First-principles data

| Crystal | Space group | Theory | Single-crystal elastic constant C33 [GPa] | Single-crystal elastic constant C44 [GPa] | Highest Γ-point phonon frequency of the simulation cell [cm^-1] | Poisson's ratio from the Hill-averaged bulk and shear moduli | Polycrystalline P-wave velocity [km/s] | Polycrystalline shear wave velocity [km/s] |
|---|---|---|---|---|---|---|---|---|
| strontium zinc oxide (SrZnO2) | P3121 | DFT-PBEsol | 131.9 | 32.52 | 624.7 | 0.362 | 5.251 | 2.439 |